Computed values

Within DFT (r2SCAN), the (01-12) surface of Sr2Ga3Sn (space group P3m1) is found to have a surface energy of 0.70 J/m2.
Within r²SCAN+rVV10, the (02-21) surface of SrGe2 (space group P-3m1) is found to have a surface energy of 0.84 J/m2.
a (10-12)-oriented MgRu6Zr5 surface (space group P-3m1) was studied in DFT (r2SCAN), where its surface energy equals 2.47 J/m2.
Within r²SCAN+rVV10, the (0001) surface of Y2TeI2 (space group R-3m) is found to have a surface energy of 0.11 J/m2.
Within DFT (r2SCAN), a (21-31)-oriented lead molybdenum sulfide surface (space group R-3) is found to have a surface energy of 0.53 J/m2.
Within DFT (r2SCAN), a (10-11)-oriented FeO6SbSr surface (space group P312) (remark: may be polar) is found to have a surface energy of 1.15 J/m2.
The (111) surface of V3Ga2N (space group P4132) was studied in DFT (r2SCAN), where its surface energy equals 1.97 J/m2.
Within DFT (r2SCAN), a (012)-oriented FeLaO6RuSr surface (space group Pc) (remark: may be polar) is found to have a surface energy of 1.38 J/m2.
a (110)-oriented Hf2IrMo surface (space group Fm-3m) was studied in DFT (r2SCAN), where its surface energy equals 2.43 J/m2.
Within r²SCAN+rVV10, a (111)-oriented PdSbSnSr surface (space group Cmcm) (remark: perhaps lowered by a distortion) is found to have a surface energy of 0.77 J/m2.
Within DFT (r2SCAN), a (100)-oriented GaSiTa4 surface (space group P4/mcc) is found to have a surface energy of 2.84 J/m2.
Within DFT (r2SCAN), a (111)-oriented L12 Ir3Sc surface is found to have a surface energy of 2.21 J/m2.
a (20-1)-oriented BN3Ti6 surface (space group P21/m) was studied in DFT (r2SCAN), where its surface energy equals 2.00 J/m2.
a (11-20)-oriented Al3Ir surface (space group P63/mmc) was studied in DFT (r2SCAN), where its surface energy equals 1.37 J/m2.
a (0001)-oriented MoO6V3 surface (space group R3) was studied in DFT (r2SCAN), where its surface energy equals 1.65 J/m2.
Within r²SCAN+rVV10, the (20-1) surface of Ag2Ga2Te3Se (space group C2) is found to have a surface energy of 0.45 J/m2.
Within r²SCAN+rVV10, the (121) surface of TlHClF (space group Ima2) is found to have a surface energy of 0.28 J/m2.
Within r²SCAN+rVV10, the (101) surface of Sc3BO6 (space group Pnma) is found to have a surface energy of 1.70 J/m2.
Within DFT (r2SCAN), the (201) surface of Y2Ni2In (space group P4/mbm) (no spin) is found to have a surface energy of 1.19 J/m2.
Within DFT (r2SCAN), a (01-13)-oriented CuIr2 surface (space group P-3m1) is found to have a surface energy of 2.61 J/m2.
Within DFT (r2SCAN), the (110) surface of Mg3HfIr4 (space group Im-3m) is found to have a surface energy of 2.12 J/m2.
Within r²SCAN+D4, a (10-13)-oriented Cu2Se3Si surface (space group P31) (remark: may be polar) is found to have a surface energy of 0.54 J/m2.
Within DFT (r2SCAN), a (11-24)-oriented AuSi surface (space group P63/mmc) is found to have a surface energy of 0.35 J/m2.
a (105)-oriented Bi2CdSr surface (space group I4/mmm) was studied in DFT (r2SCAN), where its surface energy equals 0.45 J/m2.